* hydroxylated (0001) surface of α-Al2O3 with a bridging OH coverage of 15.3 per nm², ordered monolayer of the aminosilane C6H17NSi (O-H* + R-SiMe2(NMe2) → O-SiMe2R* + HNMe2, R = ethyl), 3.41 molecules per nm², 2 per cell: r2SCAN+rVV10 on rev-vdW-DF2 geometries (remark: not checked against measurements) reaction energy per molecule (from the uncoated surface and the gas, negative if favourable) 0.11 eV
* monoclinic HfO2 (P2_1/c), missing O atom adjacent to In substituting for Hf (v_O–In_Hf), charge -2, spin 1/2, on the O site with 3 Hf at a mean 2.08 Å, about C1 symmetry, nucleus: O with 3 Hf at 2.04 to 2.14 Å, 3.78 Å from the atom with the most spin: DFT-HSE06 isotropic ¹⁷O hyperfine coupling a -9.62 MHz, axial ¹⁷O hyperfine coupling b (A∥ = a + 2b) -1.15 MHz, quadrupole coupling eQVzz/h of ¹⁷O 1.24 MHz, field-gradient asymmetry η 0.45, net spin on the atom (in its Voronoi cell) 0.019 electrons, net s spin on the atom (in its PAW sphere) 0.001 electrons
* GaN, missing N atom adjacent to Fe substituting for Ga (v_N–Fe_Ga), charge +3, spin 5/2, about C3v symmetry, nucleus: Ga with 4 N at 1.93 to 1.95 Å, 5.0 Å from the atom with the most spin, mean of 3 alike: r2SCAN on HSE06 geometries (remark: the isotropic part lacks core polarization; in a test radical the isotropic part was over 25% off the all-electron value) isotropic ⁶⁹Ga hyperfine coupling a 0.54 MHz, axial ⁶⁹Ga hyperfine coupling b (A∥ = a + 2b) 0.14 MHz
* Si–Si bond scission by HF2⁻ in water for the silicon model cluster Si(SiH3)F2–SiH3, 3 further explicit waters, etchant at 1 mol/L, associative path: PBE0-D3(BJ)/SMD//B3LYP-D4 (remark: this method missed its lab check) Gibbs energy of the product complex relative to the separated reactants (25 °C) -111.6 kJ/mol